Computed values

Formula  Space group  Theory  net spin moment [μB per atom]
Ba2HgTeO6  Fm-3m  r2SCAN  0.00
K₂Ba₄Zn₅Sn₂₉  R3m, #160  r2SCAN+rVV10  0.00
Ta₅N₆  P6₃/mcm, #193  r2SCAN  0.00
K₂ThCl₆  Pbcn, #60  r2SCAN+rVV10  0.00